1. PbSnO2 [P4/nmm], -1.6% biaxial strain in the (001) plane: PET-OMAD-S+D3(BJ) (machine-learned potential) energy relative to the unstrained cell 4.506 meV/atom, mean in-plane stress, positive in tension -2.648 GPa